First-principles data

| formula | theory | remark | result |
|---|---|---|---|
| Si diffusion step along Si(0)-Si(II)-O at the Si(001)-SiO$_{2}$ boundary (structure A, entry 7, 2.40 Å Si-Si bond, 136° Si-O-Si angle) | HSE06 (VASP, on a learned potential's structure, mesh: 4) | - | E$_{form}$ vs. the atom in crystalline Si 3.31 eV |
| O adsorbed on monolayer Pt on Pd(111) under +5% strain | BEEF-vdW (VASP, free layers: 2, k points: 12, layers: 4) | - | ΔE$_{ads}$(O, θ = 1/4 ML) -1.45 eV; ΔΦ at 1/4 ML 0.12 eV |
| O on Ir/Ru/Ir(111) (ε = +1%) | HSE06 (VASP, free layers: 2, k points: 12, layers: 4) | - | ΔE$_{ads}$(O, θ = 1/4 ML) -1.54 eV; ΔΦ at 1/4 ML 0.25 eV |
| Σ9(221) boundary in iridium with chlorine substituting for the host atoms at the large-volume site and the small-volume site | r²SCAN (VASP, on a learned potential's structure, mesh ang: 32) | - | segregation energy normalised per defect -3.14 eV |
| B_Ge at the a-Ti$_{0.33}$(Si,Ge)0.67/Si$_{0.5}$Ge$_{0.5}$ contact (plane 2, site 3, 1 Ge + 3 Si neighbours, sample 1) | r²SCAN (our DFT code, unrelaxed) | - | ΔE$_{seg}$ (bulk reference) -0.1 eV; change in electron Schottky barrier height 0.563 eV |
| Σ19(331) grain boundary in Cu with substitutional S at the loose site (2-fold supercell) | r²SCAN (VASP, on a learned potential's structure, cutoff ev: 450, grain ang: 13, mesh ang: 32, relaxed ang: 9) | - | segregation energy normalised per defect -0.81 eV; grain-boundary energy γ$_{GB}$ 0.47 J/m2 |
| H$_{2}$(H$_{3}$SiO)Si-OSiF$_{3}$ (g) | CCSD(T) at the basis limit | - | energy change on reaction with one CF radical -1.005 eV |
| O2 on Mo(110), with oxygen at 3/8 ML, away from the pair | r²SCAN (VASP) | - | O$_{2}$ dissociation barrier 0.00 eV; energy of dissociative adsorption of O$_{2}$ -7.24 eV; work function of the surface without the incoming O$_{2}$ 5.08 eV |
| Si/amorphous Ti$_{0.62}$Si$_{0.38}$ interface (sample 2) with Sn in place of Si at site 1 of layer 1 (neighboring atoms: 2 Ti and 5 Si) | r²SCAN (VASP, relaxed) | - | ΔE$_{seg}$ (bulk reference) -0.03 eV; change in electron Schottky barrier height -0.006 eV; volume change on adding the dopant 16.5 Å3 |
| a-Ti$_{0.50}$Si$_{0.50}$/Si interface model 23 with B_Si in plane 3 (site 1, 4 Si in the first shell) | HSE06 with spin–orbit coupling | - | ΔE$_{seg}$ (bulk reference) -0.79 eV; change in electron Schottky barrier height 0.500 eV |
| O/Al(1 ML)/Os(0001) | the mean of r²SCAN and BEEF-vdW | - | ΔE$_{ads}$(O, θ = 1/4 ML) -4.76 eV; ν$_{⊥}$(O) at 1/4 ML 476 1/cm; surface–subsurface layer swap energy with adsorbed O 1.7 eV per atom |
| Si⁰→Si³⁺→O jump of antimony in Si(001)/SiO$_{2}$ interface model B (entry 5: Si-Si distance 2.34 Å, Si-O-Si angle 137°) at an applied strain of +0.4% | HSE06 (VASP, on a learned potential's structure, mesh: 2) | - | net energy change on hopping 1.14 eV |
| (HO)$_{3}$Si-OCH$_{3}$ (g) | CCSD(T) at the basis limit | - | dissociation energy of the Si–O bond 5.488 eV; reaction energy ΔE with a single F atom -1.703 eV; energy change on reaction with one CF radical -3.343 eV |
| Σ5(210) CSL boundary in Cu decorated with C at interstice no. 1 | LDA (SIESTA, on a learned potential's structure, single-ζ) | - | specific grain boundary resistance 0.636 fΩ m² |
| sample 3 of the a-Ti$_{0.62}$(Si,Ge)0.38/Si$_{0.5}$Ge$_{0.5}$ contact stack with As-for-Si substitution at film site 1 (next to 4 Ti and 3 Ge) | HSE06 with spin–orbit coupling | - | ΔE$_{seg}$ (bulk reference) -1.31 eV; change in electron Schottky barrier height -0.075 eV |
| Σ13(320) GB in molybdenum with a substitutional carbon solute at the expanded site | LDA (CP2K, on a learned potential's structure, mesh ang: 28, transmission mesh ang: 130) | - | specific grain boundary resistance 0.856 fΩ m² |
| Li migration in the +1 charge state along O-Si⁴⁺-O at the Si(001)/SiO$_{2}$ interface (model B, around site 22, Si-O-Si angles 150° and 152°) | r²SCAN (CP2K, on a learned potential's structure, repeats: 2x2x1) | - | net energy change on hopping -0.470 eV |
| oxygen adsorbed on Zr(0001) after dosing 100 L O$_{2}$ at 300 K | kinetic Monte Carlo on the mean of r²SCAN and BEEF-vdW | a bulk oxide is more stable | oxygen surface coverage 0.99 ML |
| B hopping along O-Si⁴⁺-O in amorphous SiO2 with an oxygen vacancy (around 90: Si-O-Si 138° and 123°) | DFT-HSE06 | - | hopping barrier 2.24 eV |
| O2 on Ta(110), with oxygen at 3/8 ML, beside the pair | r²SCAN (VASP) | - | O$_{2}$ dissociation barrier 0.00 eV; energy of dissociative adsorption of O$_{2}$ -10.01 eV; work function of the surface without the incoming O$_{2}$ 4.56 eV |
| S for Ge in the film (site 2, with 2 Ni and 3 Ge as neighbours) at a contact of amorphous Ni0.50Ge0.50 on Ge, sample 3 | r²SCAN (our DFT code, on VASP's structure) | - | ΔE$_{seg}$ (bulk reference) -1.82 eV; change in electron Schottky barrier height -0.132 eV |
| O adsorbed on monolayer Re on Os(0001) under +3% strain | HSE06 (VASP, free layers: 2, layers: 4) | - | ΔE$_{ads}$(O, θ = 1/4 ML) -3.77 eV; ΔΦ at 1/4 ML 0.00 eV |
| C-doped Ru (10$\bar{1}$2) GB (model 2, dopants at interstitial site 3 and the open substitutional site) | r²SCAN (VASP, on a learned potential's structure, cutoff ev: 450, mesh ang: 32, semicore: True) | - | segregation energy normalised per defect -0.0800 eV; grain-boundary energy γ$_{GB}$ 1.41 J/m2 |
| Ga migration along the Si⁰–Si³⁺–O path at the Si(110)/SiO$_{2}$ interface (model A, entry 34, Si–Si = 2.42 Å, Si–O–Si = 143°) | DFT-HSE06 | - | E$_{form}$ vs. the atom in crystalline Si 2.15 eV; net energy change on hopping 0.350 eV; hopping barrier 1.74 eV |
| a-Zr$_{0.50}$Si$_{0.50}$/Si interface model 1 with Ga_Si in plane 2 (site 3, 4 Si in the first shell) | r²SCAN (our DFT code, on VASP's structure, k points: 4) | - | ΔE$_{seg}$ (bulk reference) -0.46 eV; change in electron Schottky barrier height 0.254 eV |
| a Σ5(210) grain boundary in Rh with S in hole 1 | r²SCAN (VASP, on a learned potential's structure, coarse mesh) | - | segregation energy normalised per defect -1.93 eV |
| oxygen on a monolayer of Fe on Co on Fe(110) at +3% strain | HSE06 (VASP, free layers: 2, layers: 4) | - | ΔE$_{ads}$(O, θ = 1/4 ML) -3.89 eV; ΔΦ at 1/4 ML 0.12 eV |
| W Σ3(112) grain boundary with Si substituted at the tight site | r²SCAN (our DFT code, on a learned potential's structure, grain ang: 16, mesh ang: 40) | - | segregation energy normalised per defect -0.38 eV; grain-boundary energy γ$_{GB}$ 0.35 J/m2 |
| B for Si in plane 1 (site 2, with 1 Zr and 3 Si as neighbours) at a contact of amorphous Zr0.50Si0.50 on Si, sample 3 | r²SCAN (our DFT code, unrelaxed) | - | ΔE$_{seg}$ (bulk reference) -0.41 eV; change in electron Schottky barrier height 0.197 eV |
| Ge jump along Si¹⁺→O→C (Si²⁺ replaced by C) in SiO$_{2}$/Si(110) interface structure A (crossing no. 10, θ(Si–O–Si) = 139°) strained by +4.2% | r²SCAN (VASP, relaxed, force limit: 0.015, mesh: 3, spin orbit: False) | - | hopping barrier 1.48 eV |
| a Σ5(210) grain boundary in Ir with S for its roomy atom | HSE06 (VASP, on a learned potential's structure, coarse mesh) | - | segregation energy normalised per defect -2.38 eV |
| P hopping along O-Si⁴⁺-O in amorphous SiO2, model A (around 79: Si-O-Si 137° and 138°) | DFT-HSE06 | - | E$_{form}$ vs. the atom in crystalline Si 2.69 eV; net energy change on hopping -0.04 eV; hopping barrier 1.47 eV |